First-principles data

Cd2 F4 Sb2 Sr3 (I4/mmm) was studied in HSE06 with spin-orbit coupling where it matters, at 300 K, where its valence-band DOS effective mass m_d* from HSE06 equals 0.83 mₑ.